Relaxed structures from a DFT study of these cases:
- C on O's site with added H near the interface of amorphous Al2O3 on amorphous InGa3Zn2O8
- C on O's site near the interface of amorphous Al2O3 on amorphous InGa3Zn2O8

They can include metastable forms and reference structures, such as a clean host or a free molecule. Learned potentials proposed many of the starting structures, and made any amorphous part.

A periodic cell (Al52CGa30HIn10O157Zn20, charge +3), relaxed in r2SCAN:
271
Lattice="11 0 0 0 11 0 0 0 25.3497" pbc="T T T"
O 7.828 9.367 0.181
O 0.247 9.859 0.316
Ga 8.243 4.045 0.377
O 5.415 7.17 0.379
In 2.464 3.848 0.574
Zn 7.526 0.273 0.671
Zn 3.582 0.569 0.659
Ga 9.538 9.062 0.924
Ga 5.467 5.258 0.963
Ga 3.383 7.342 0.993
O 5.905 3.19 1.218
O 3.626 5.457 1.185
O 8.932 5.55 1.171
O 1.472 7.705 1.173
In 10.982 6.182 1.303
O 8.914 2.858 1.622
O 3.031 2.179 1.677
O 3.271 9.993 1.7
O 0.334 0.936 1.814
Zn 10.85 2.792 1.753
Zn 1.409 9.661 1.921
O 8.954 10.542 2.094
O 6.228 0.329 2.152
O 0.796 4.38 2.282
O 9.843 7.795 2.326
Ga 6.048 2.066 2.631
O 5.992 5.565 2.753
Zn 8.269 6.412 2.804
O 3.942 7.757 2.771
O 7.201 8.007 2.935
Ga 10.233 0.304 3.21
Zn 8.687 3.619 3.354
Ga 5.619 7.316 3.447
Ga 3.853 9.774 3.422
In 7.271 10.003 3.422
Ga 2.856 1.941 3.465
O 0.373 9.787 3.618
O 4.657 2.544 3.845
O 0.928 6.658 3.762
Zn 4.806 4.583 3.897
Ga 10.711 8.026 3.947
O 7.265 2.407 3.979
Ga 1.27 4.754 4.033
O 2.923 0.269 4.127
O 9.97 1.87 4.261
O 8.715 5.234 4.302
Zn 2.764 7.076 4.294
O 5.431 9.601 4.344
O 1.756 2.892 4.539
O 3.098 5.172 4.61
O 8.723 10.651 4.823
O 2.967 8.825 5.037
Zn 1.642 10.283 5.112
Ga 8.315 1.472 5.258
O 5.229 7.134 5.252
Ga 5.547 2.423 5.523
O 5.942 4.249 5.596
O 10.019 7.914 5.61
Zn 10.726 2.869 5.808
O 0.502 4.674 5.76
O 6.643 1.036 6.045
Ga 4.631 8.784 5.991
In 7.85 4.959 6.209
O 8.732 2.857 6.531
In 2.468 3.837 6.452
Zn 4.843 5.751 6.496
Zn 10.749 6.268 6.591
In 9.105 9.499 6.593
O 4.102 2.43 6.69
O 0.568 10.257 6.652
O 4.568 10.395 6.973
O 7.092 9.085 7.146
O 1.016 2.418 7.307
Ga 6.353 10.763 7.395
O 9.189 5.723 7.528
O 1.279 7.041 7.498
Zn 1.591 0.547 7.668
O 3.538 5.08 7.703
O 6.372 5.862 7.748
O 4.246 7.994 7.796
Ga 0.849 8.745 7.76
O 8.828 0.23 7.868
Ga 4.497 1.916 8.395
In 8.111 2.193 8.537
O 10.077 8.892 8.468
Zn 2.884 6.689 8.615
O 6.188 1.181 8.668
In 6.224 7.781 8.727
Ga 3.886 9.768 8.661
O 3.191 0.739 8.836
O 2.057 9.494 8.881
Ga 0.445 2.687 9.051
Ga 5.648 4.813 9.156
Zn 8.976 5.053 9.303
O 0.313 0.817 9.467
O 9.778 3.154 9.528
O 7.28 3.973 9.465
O 5.561 9.687 9.537
Ga 9.71 10.754 9.485
O 4.589 3.298 9.629
O 1.65 3.896 9.754
O 4.961 6.301 10.024
Ga 9.56 7.886 9.983
O 7.774 7.48 10.116
Zn 1.909 0.104 10.317
O 10.206 6.224 10.317
O 8.375 0.845 10.39
Zn 6.453 0.146 10.502
O 2.31 6.887 10.647
Ga 3.133 3.313 10.732
O 9.972 9.475 10.886
H 7.725 4.028 11.09
In 0.874 5.351 11.117
O 3.02 9.902 11.251
O 2.666 1.714 11.48
In 9.501 2.149 11.644
Ga 4.187 6.315 11.723
O 8.4 4.047 11.82
Ga 2.205 8.402 11.784
O 3.344 4.614 12.036
Zn 7.28 7.265 11.958
O 0.222 3.352 12.128
O 5.642 0.644 12.156
O 10.821 0.584 12.42
Zn 3.867 0.128 12.477
O 5.826 6.242 12.631
Ga 10.148 9.737 12.738
Ga 1.343 1.584 12.798
O 3.484 7.664 12.912
O 0.684 8.537 12.914
O 8.3 8.636 12.914
O 0.745 5.773 13.207
O 8.484 1.543 13.44
Al 8.22 4.315 13.545
Ga 6.542 1.292 13.64
O 2.322 0.24 13.672
Al 0.407 4.145 13.782
C 6.554 3.301 13.854
Zn 3.545 4.041 13.874
O 1.725 2.917 14.067
O 7.838 5.953 14.141
O 5.568 4.032 14.164
Al 0.77 7.252 14.16
O 9.743 4.073 14.329
Al 5.897 5.991 14.446
Ga 7.258 9.018 14.354
O 9.812 10.168 14.577
O 6.647 10.665 14.635
Al 3.757 7.738 14.713
O 4.074 5.882 14.824
O 5.713 7.863 14.833
Ga 9.473 0.984 14.873
O 10.38 7.587 15.201
O 2.084 7.124 15.293
O 3.608 9.499 15.297
Al 2.297 10.689 15.3
Al 8.845 6.746 15.388
O 5.385 1.498 15.579
O 10.714 2.114 15.798
O 0.813 4.503 15.764
Al 1.492 2.767 15.933
O 3.237 3.695 15.891
O 7.967 8.199 15.937
Al 2.636 5.5 15.967
Al 10.274 9.201 16.016
Al 9.941 3.869 16.142
O 0.936 9.869 16.099
O 2.538 1.26 16.221
O 8.362 0.623 16.295
O 8.059 3.249 16.306
O 6.374 5.866 16.3
Al 6.562 0.374 16.351
Al 4.105 2.253 16.382
O 9.145 5.501 16.583
Al 6.224 7.666 16.684
Al 7.531 4.769 16.969
O 4.32 7.705 17.04
Al 4.211 9.474 16.975
O 5.875 9.943 17.242
Al 8.376 1.931 17.533
O 2.784 5.585 17.724
O 2.978 10.349 17.795
O 6.732 1.461 17.925
O 1.448 2.826 17.908
O 10.299 9.174 17.944
Al 1.262 9.681 17.879
O 9.843 3.359 18.015
O 4.138 2.06 18.133
Al 2.58 1.111 18.304
O 1.573 7.976 18.282
O 6.722 7.864 18.366
O 0.859 0.348 18.495
O 0.223 5.567 18.527
Al 3.244 7.246 18.463
O 9.396 0.999 18.637
Al 10.893 1.972 18.631
Al 1.632 4.53 18.551
O 7.676 4.88 18.71
Al 9.557 4.988 18.938
Al 10.938 7.332 18.937
Al 5.517 1.57 19.143
O 9.182 6.84 19.164
Al 6.15 9.421 19.24
Al 9.461 10.332 19.188
Al 7.449 6.608 19.296
O 4.384 8.736 19.444
O 7.866 9.973 19.783
O 5.305 10.989 19.862
O 3.546 6.504 20.041
O 2.771 0.861 20.069
O 0.342 1.975 20.321
O 1.938 4.219 20.289
O 6.064 6.115 20.281
Al 1.04 0.199 20.449
O 6.203 2.714 20.381
O 1.946 9.582 20.481
Al 3.671 10.276 20.501
O 9.822 4.678 20.658
O 0.316 7.341 20.662
O 10.389 10.363 20.68
Al 6.015 4.474 20.893
Al 4.898 7.493 20.874
O 6.316 8.592 21.068
Al 2.953 5.376 21.172
Al 1.266 2.943 21.378
Al 7.623 9.636 21.55
O 4.351 4.368 21.605
Al 0.085 5.785 21.598
Al 1.708 8.134 21.586
Al 6.88 1.837 21.817
O 3.549 8.316 21.908
O 8.52 2.391 22.142
O 0.976 0.366 22.244
Al 9.026 4.257 22.21
O 7.264 4.75 22.167
O 1.798 6.21 22.173
O 6.865 0.108 22.334
O 3.928 10.929 22.347
O 2.587 2.425 22.48
O 0.284 3.935 22.465
Al 10.582 10.21 22.522
O 9.017 9.113 22.576
O 9.74 6.016 22.762
O 5.123 6.584 22.842
Al 4.106 3.187 22.872
Al 2.471 0.693 23.01
O 5.694 2.432 22.966
O 0.737 8.822 23.018
Al 6.589 5.823 23.428
Al 5.365 10.832 23.377
Al 9.251 7.541 23.49
Al 4.209 7.958 23.488
Al 8.947 1.868 23.791
O 5.475 9.16 23.942
O 10.066 0.526 23.981
O 7.578 7.176 23.951
O 9.326 3.682 24.127
Al 0.117 3.951 24.196
O 4.102 3.44 24.586
O 2.883 8.008 24.61
O 2.132 0.425 24.683
O 7.545 1.838 24.845
Al 1.044 8.385 24.772
O 5.141 0.776 24.86
Al 5.748 2.497 24.861
O 6.638 4.712 24.851
O 10.256 7.714 24.947
O 0.974 5.177 25.044
Al 6.603 8.259 24.988
O 0.59 2.553 25.145
Al 0.467 0.687 25.302

A periodic cell (Al52CGa30HIn10O157Zn20, charge +3), relaxed in r2SCAN:
271
Lattice="11 0 0 0 11 0 0 0 25.3497" pbc="T T T"
O 7.841 9.345 0.195
O 0.257 9.854 0.331
Ga 8.266 4.06 0.383
O 5.426 7.138 0.384
In 2.473 3.837 0.553
Zn 7.522 0.254 0.676
Zn 3.583 0.576 0.663
Ga 9.549 9.053 0.948
Ga 5.471 5.226 0.963
Ga 3.375 7.315 1.024
O 5.881 3.183 1.211
O 3.629 5.436 1.204
O 8.921 5.574 1.189
O 1.471 7.696 1.202
In 10.98 6.174 1.317
O 8.918 2.889 1.648
O 3.039 2.189 1.687
O 3.278 10.014 1.726
O 0.339 0.945 1.806
Zn 10.859 2.806 1.777
Zn 1.423 9.65 1.937
O 8.957 10.535 2.114
O 6.231 0.333 2.157
O 0.791 4.4 2.323
O 9.854 7.792 2.362
Ga 6.038 2.071 2.635
O 5.99 5.551 2.76
O 3.942 7.765 2.782
Zn 8.286 6.426 2.852
O 7.195 8.018 2.939
Ga 10.252 0.311 3.2
Zn 8.661 3.659 3.378
Ga 5.619 7.303 3.424
Ga 3.866 9.808 3.447
In 7.274 10.011 3.444
Ga 2.858 1.971 3.479
O 0.379 9.796 3.629
O 0.952 6.678 3.818
O 4.663 2.559 3.871
Zn 4.815 4.591 3.934
O 7.258 2.409 3.983
Ga 10.722 8.035 3.987
O 2.923 0.301 4.14
Ga 1.288 4.779 4.075
O 9.987 1.863 4.245
Zn 2.784 7.103 4.343
O 8.696 5.253 4.363
O 5.439 9.673 4.383
O 1.767 2.921 4.567
O 3.122 5.194 4.689
O 8.7 10.661 4.872
O 2.982 8.863 5.058
Zn 1.643 10.313 5.115
Ga 8.326 1.494 5.247
O 5.217 7.181 5.231
Ga 5.545 2.447 5.559
O 5.952 4.267 5.639
O 10.034 7.948 5.655
Zn 10.753 2.873 5.792
O 0.533 4.689 5.816
Ga 4.652 8.816 6.015
O 6.672 1.104 6.131
In 7.851 4.983 6.313
O 8.788 2.863 6.501
In 2.478 3.869 6.528
Zn 4.857 5.817 6.481
Zn 10.736 6.273 6.64
In 9.095 9.528 6.646
O 4.091 2.445 6.727
O 0.579 10.303 6.661
O 4.571 10.411 7.009
O 7.093 9.102 7.213
O 1 2.411 7.327
Ga 6.354 10.774 7.431
O 1.314 7.066 7.452
O 9.208 5.741 7.622
Zn 1.619 0.575 7.663
O 6.349 5.989 7.739
Ga 0.861 8.769 7.73
O 3.65 5.091 7.789
O 4.257 8.007 7.841
O 8.799 0.239 7.982
Ga 4.485 1.909 8.431
In 8.055 2.209 8.471
O 10.118 8.931 8.467
Zn 2.87 6.728 8.612
O 6.151 1.155 8.72
Ga 3.894 9.762 8.696
O 3.173 0.733 8.863
In 6.233 7.794 8.861
O 2.054 9.493 8.884
Ga 5.527 4.811 9.042
Ga 0.374 2.704 9.054
O 7.179 3.961 9.145
Zn 8.831 5.1 9.419
O 9.701 3.204 9.507
O 0.256 0.87 9.597
O 5.544 9.689 9.616
Ga 9.634 10.891 9.639
O 4.533 3.271 9.681
O 1.596 3.929 9.664
Ga 9.575 7.941 9.909
O 7.844 7.377 10.148
O 5.073 6.24 10.154
Zn 1.868 0.041 10.293
O 10.209 6.318 10.413
O 8.301 0.97 10.509
Zn 6.379 0.219 10.557
O 2.323 6.886 10.61
Ga 3.015 3.274 10.687
O 9.934 9.53 10.941
In 0.882 5.365 11.13
O 2.997 9.873 11.268
O 2.467 1.703 11.445
In 9.296 2.545 11.584
Ga 4.147 6.145 11.73
H 6.146 3.829 11.799
Ga 2.262 8.339 11.797
O 8.596 4.581 11.902
Zn 8.194 6.486 11.911
O 3.083 4.603 11.977
O 5.465 0.755 12.147
O 0.195 3.474 12.072
Zn 3.691 0.223 12.452
O 10.378 1.072 12.831
Ga 1.133 1.693 12.766
Ga 10.003 9.348 12.788
C 6.144 4.119 12.86
O 5.62 5.486 12.887
O 3.578 7.539 12.884
O 8.441 8.211 12.947
O 0.722 8.489 12.937
O 0.697 5.81 13.23
O 2.063 0.24 13.56
O 8.026 2.182 13.554
O 5.27 3.211 13.56
Al 8.057 4.151 13.562
Ga 6.238 1.451 13.655
Zn 3.496 3.904 13.79
Al 0.317 4.199 13.776
O 1.637 2.96 14.043
Al 0.767 7.231 14.221
Ga 7.276 8.927 14.205
O 7.748 5.863 14.286
O 9.675 4.127 14.385
O 9.678 10.124 14.446
O 6.753 10.627 14.38
Ga 9.459 1.087 14.55
Al 5.922 6.011 14.637
Al 3.761 7.658 14.698
O 5.723 7.836 14.748
O 4.137 5.795 14.933
O 10.363 7.578 15.222
O 3.492 9.464 15.157
Al 2.152 10.651 15.171
O 2.122 7.053 15.282
O 5.413 1.395 15.43
Al 8.841 6.709 15.419
O 10.669 2.125 15.773
O 3.233 3.615 15.85
O 0.821 4.506 15.805
Al 1.455 2.737 15.892
O 8.007 8.25 15.892
Al 2.647 5.411 15.962
Al 10.099 9.227 15.975
O 0.813 9.858 16.024
Al 6.642 0.252 16.148
O 8.408 0.654 16.064
O 2.521 1.197 16.103
Al 9.935 3.873 16.162
Al 4.103 2.155 16.256
O 7.978 3.288 16.345
O 6.386 5.983 16.445
O 9.145 5.512 16.669
Al 6.253 7.864 16.722
Al 4.152 9.487 16.813
O 5.87 9.805 16.898
Al 7.519 4.806 17.04
O 4.298 7.742 17.025
Al 8.372 1.86 17.392
O 2.79 5.549 17.717
O 2.953 10.304 17.724
O 6.753 1.272 17.785
Al 1.201 9.662 17.782
O 1.469 2.767 17.87
O 10.245 9.178 17.92
O 4.185 1.946 18.005
O 9.861 3.357 18.007
Al 2.583 1.071 18.247
O 1.548 7.98 18.258
Al 3.22 7.231 18.428
O 6.767 7.963 18.416
O 0.858 0.308 18.464
O 9.382 0.955 18.536
Al 1.62 4.487 18.519
O 0.236 5.561 18.545
Al 10.882 1.937 18.582
O 7.664 4.882 18.783
Al 9.565 4.982 18.933
Al 10.943 7.322 18.946
Al 5.578 1.515 19.035
O 9.188 6.841 19.178
Al 9.455 10.32 19.194
Al 7.454 6.638 19.309
Al 6.169 9.379 19.43
O 4.418 8.739 19.526
O 5.338 10.98 19.832
O 7.882 9.985 19.872
O 2.787 0.839 20.01
O 3.519 6.514 20.022
O 0.338 1.942 20.275
O 6.237 2.674 20.301
O 1.94 4.166 20.255
O 6.052 6.141 20.273
Al 1.058 0.17 20.418
O 1.978 9.567 20.517
Al 3.68 10.279 20.48
O 9.842 4.673 20.652
O 0.327 7.342 20.672
O 10.408 10.345 20.672
Al 6.058 4.463 20.819
Al 4.877 7.472 20.916
Al 2.953 5.336 21.119
O 6.334 8.578 21.155
Al 1.253 2.903 21.355
O 4.381 4.351 21.534
Al 0.09 5.773 21.584
Al 1.731 8.113 21.601
Al 7.657 9.625 21.629
Al 6.881 1.816 21.781
O 3.544 8.248 21.969
O 8.523 2.368 22.135
O 7.289 4.737 22.124
O 0.994 0.377 22.22
Al 9.053 4.223 22.197
O 1.801 6.144 22.152
O 3.942 10.911 22.324
O 6.87 0.098 22.361
O 2.608 2.417 22.447
O 0.26 3.873 22.458
Al 10.618 10.204 22.521
O 9.058 9.101 22.615
Al 4.124 3.195 22.83
O 9.765 5.994 22.773
O 5.712 2.439 22.933
O 5.142 6.545 22.862
Al 2.49 0.689 22.997
O 0.764 8.814 23.035
Al 6.62 5.789 23.41
Al 5.361 10.805 23.383
Al 9.278 7.515 23.511
Al 4.226 7.905 23.537
Al 8.942 1.85 23.791
O 10.087 0.526 23.977
O 7.598 7.151 23.951
O 5.482 9.137 23.967
O 9.328 3.663 24.135
Al 0.121 3.938 24.191
O 4.112 3.452 24.55
O 2.891 7.981 24.647
O 2.142 0.421 24.671
O 5.126 0.783 24.84
Al 5.758 2.499 24.838
O 6.657 4.68 24.84
Al 1.056 8.378 24.793
O 7.546 1.814 24.852
O 0.968 5.167 25.05
O 10.273 7.699 24.971
Al 6.621 8.227 25
O 0.611 2.555 25.157
Al 0.48 0.687 25.303

A periodic cell (Al52CGa30HIn10O157Zn20, net moment 1 μB), relaxed in r2SCAN:
271
Lattice="11 0 0 0 11 0 0 0 25.3497" pbc="T T T"
Ga 8.36 3.887 0.233
O 7.862 9.363 0.237
O 0.283 9.89 0.287
In 2.513 3.886 0.435
Zn 7.556 0.319 0.717
Zn 3.607 0.666 0.689
O 5.611 7.179 0.757
Ga 9.582 9.076 0.935
Ga 5.54 5.222 0.972
Ga 3.423 7.321 1.024
O 5.782 3.182 1.216
O 8.934 5.446 1.171
O 3.68 5.451 1.173
O 1.502 7.707 1.213
In 10.969 6.171 1.259
O 8.978 2.805 1.616
O 2.989 2.28 1.687
Zn 10.925 2.856 1.7
O 3.289 10.094 1.741
O 0.358 0.973 1.765
Zn 1.439 9.691 1.906
O 8.977 10.54 2.14
O 6.268 0.344 2.189
O 0.77 4.453 2.346
O 9.857 7.78 2.338
Ga 6.032 2.087 2.63
O 5.999 5.494 2.816
Zn 8.29 6.395 2.775
O 3.913 7.805 2.799
O 7.247 7.985 3.127
Ga 10.284 0.363 3.158
Zn 8.69 3.67 3.273
Ga 5.608 7.274 3.339
Ga 2.817 2 3.467
Ga 3.84 9.85 3.465
In 7.278 10.002 3.477
O 0.37 9.815 3.602
O 7.276 2.448 3.949
O 4.643 2.527 3.883
Zn 4.761 4.563 3.914
O 0.946 6.707 3.904
Ga 10.701 8.057 3.971
O 2.853 0.333 4.144
Ga 1.264 4.801 4.096
O 10.008 1.846 4.274
O 8.729 5.23 4.309
Zn 2.791 7.128 4.361
O 5.41 9.764 4.408
O 1.752 2.936 4.592
O 3.104 5.198 4.698
O 8.653 10.677 4.929
O 2.944 8.912 5.062
Zn 1.583 10.338 5.133
Ga 8.312 1.519 5.213
O 5.143 7.217 5.175
Ga 5.49 2.446 5.58
O 5.912 4.256 5.629
O 10.018 7.983 5.646
Zn 10.733 2.867 5.843
O 0.526 4.678 5.849
Ga 4.618 8.853 5.992
O 6.661 1.147 6.133
In 7.827 4.977 6.212
Zn 4.815 5.842 6.416
O 8.769 2.86 6.5
In 2.443 3.849 6.559
Zn 10.751 6.315 6.594
In 9.136 9.575 6.693
O 0.507 10.285 6.675
O 4.067 2.444 6.774
O 4.551 10.448 7.011
O 7.103 9.154 7.215
O 0.965 2.394 7.413
O 1.345 7.06 7.449
Ga 6.331 10.806 7.405
O 9.195 5.731 7.498
O 6.322 6 7.664
Zn 1.543 0.532 7.771
O 3.65 5.092 7.762
O 4.225 8.049 7.81
Ga 0.85 8.742 7.76
O 8.843 0.249 8.08
Ga 4.474 1.934 8.49
In 8.043 2.22 8.476
O 10.125 8.875 8.511
O 6.148 1.164 8.723
Zn 2.899 6.725 8.682
Ga 3.879 9.794 8.696
In 6.208 7.81 8.786
O 2.025 9.618 8.822
O 3.184 0.756 8.934
Ga 5.46 4.833 8.96
O 7.138 3.995 9.131
Ga 0.365 2.717 9.167
Zn 8.8 5.136 9.272
O 9.654 3.211 9.52
O 5.522 9.681 9.625
O 0.248 0.872 9.724
O 4.522 3.308 9.713
O 1.615 3.942 9.72
Ga 9.61 10.894 9.767
Ga 9.558 7.881 9.949
O 4.872 6.285 9.995
O 7.828 7.28 9.98
Zn 1.923 0.096 10.382
O 10.136 6.208 10.373
O 2.078 7.059 10.536
Zn 6.35 0.191 10.57
O 8.247 0.979 10.579
Ga 3.046 3.37 10.796
O 9.808 9.463 11.014
In 0.884 5.428 11.148
O 3.002 9.828 11.29
O 2.472 1.777 11.534
In 9.2 2.57 11.633
Zn 7.866 6.317 11.75
Ga 4.421 6.355 11.788
Ga 2.198 8.33 11.885
O 0.066 3.519 11.975
H 5.931 4.128 12.032
O 3.164 4.822 11.961
O 5.388 0.859 12.08
O 8.327 4.476 12.162
O 6.089 6.91 12.4
Zn 3.703 0.15 12.531
Ga 1.106 1.59 12.816
O 10.317 1.12 12.869
Ga 9.864 9.11 12.868
C 5.649 3.75 13.015
O 3.489 7.492 12.974
O 8.532 7.815 12.987
O 0.656 8.369 13.013
Ga 6.186 1.938 13.326
O 0.644 5.692 13.27
O 1.989 0.088 13.5
Ga 6.764 8.245 13.529
O 8.058 2.202 13.696
Al 0.167 4.083 13.672
Zn 3.89 4.159 13.729
Al 8.079 4.081 13.848
O 6.655 10.028 13.779
O 1.386 2.885 14.078
Al 0.723 7.089 14.281
O 9.741 10.036 14.453
Ga 9.493 0.958 14.625
O 9.693 4.071 14.619
O 7.533 5.542 14.756
Al 3.749 7.517 14.816
O 4.188 5.725 15.035
O 5.567 1.414 15.064
O 5.792 7.6 15.066
O 3.4 9.32 15.081
Al 2.038 10.498 15.138
O 2.099 6.829 15.294
O 10.359 7.301 15.341
Al 6.524 10.882 15.281
O 3.292 3.463 15.569
Al 5.891 5.776 15.567
Al 8.798 6.506 15.724
O 8.113 0.39 15.916
O 10.619 1.922 15.905
Al 1.535 2.541 15.867
Al 2.576 5.174 15.933
O 2.365 0.975 16.039
Al 9.982 9.011 15.97
O 0.723 9.681 16.043
Al 4.811 2.692 16.141
O 8.287 8.218 16.075
O 0.898 4.302 16.153
Al 9.958 3.604 16.42
O 5.905 4.092 16.355
O 5.787 9.832 16.475
Al 6.606 8.217 16.71
Al 4.124 9.399 16.717
O 8.209 2.886 16.939
O 9.069 5.197 16.915
O 4.141 7.691 17.026
O 6.742 6.352 17.131
Al 7.397 4.424 17.319
Al 8.075 1.232 17.481
O 4.425 1.955 17.656
O 2.729 5.351 17.668
O 2.977 10.218 17.653
O 1.658 2.541 17.826
Al 1.224 9.641 17.773
Al 2.792 1.041 17.933
O 10.269 9.126 18.087
O 10.414 3.474 18.241
Al 2.982 7.028 18.181
O 1.499 7.981 18.244
O 6.644 0.624 18.325
Al 1.28 4.365 18.269
O 6.917 8.537 18.435
O 9.464 0.826 18.5
O 0.991 0.207 18.609
Al 0.034 1.813 18.57
O 0.209 5.753 18.58
Al 7.334 6.836 18.908
Al 9.559 5.072 18.962
Al 10.846 7.449 18.954
O 7.596 4.789 19.051
O 9.079 6.881 19.08
Al 5.252 1.567 19.212
Al 9.555 10.251 19.349
Al 6.481 10.068 19.368
O 3.522 0.948 19.672
O 4.838 9.36 19.68
O 3.556 6.839 19.817
O 6.068 2.925 20.132
O 1.956 4.266 20.055
O 6.054 6.45 20.08
O 8.056 10.047 20.222
O 0.566 1.89 20.285
Al 1.078 0.145 20.5
Al 6.238 4.712 20.521
O 5.835 0.474 20.625
O 2.212 9.75 20.604
O 9.868 4.718 20.685
O 0.284 7.508 20.677
Al 5.007 7.837 20.67
Al 3.888 10.486 20.689
Al 3.023 5.498 20.812
O 10.531 10.317 20.786
Al 1.398 3.055 21.241
O 4.455 4.608 21.385
Al 6.665 1.834 21.49
Al 0.134 5.839 21.541
Al 1.832 8.152 21.545
O 6.35 8.559 21.659
O 1.893 6.252 21.936
O 3.687 8.212 21.918
Al 7.703 9.562 21.899
O 8.344 2.347 21.987
O 7.273 4.886 22.034
Al 8.963 4.222 22.157
O 1.104 0.383 22.299
O 2.77 2.454 22.255
O 0.498 3.987 22.404
O 4.019 10.945 22.493
Al 10.719 10.166 22.609
Al 4.213 3.402 22.667
O 9.189 9.052 22.735
O 5.709 2.471 22.85
O 9.869 6.039 22.777
O 7.2 0.09 22.867
Al 2.576 0.829 23.056
O 0.907 8.814 23.051
Al 8.529 1.349 23.472
Al 6.652 5.762 23.456
O 5.075 6.378 23.462
Al 4.288 7.903 23.514
Al 5.471 10.796 23.543
Al 9.32 7.469 23.566
O 10.032 0.472 23.892
O 9.324 3.776 23.954
Al 0.091 3.97 24.081
O 7.654 7.101 24.068
O 5.451 9.14 24.179
O 4.099 3.486 24.431
O 2.164 0.559 24.713
O 2.956 8.004 24.665
Al 5.76 2.602 24.773
O 6.689 4.568 24.835
Al 1.128 8.376 24.796
O 5.181 0.867 24.913
O 7.587 1.917 24.875
O 0.97 5.167 25.016
O 10.337 7.695 25.008
O 0.562 2.597 25.095
Al 6.648 8.186 25.09
Al 0.451 0.748 25.24
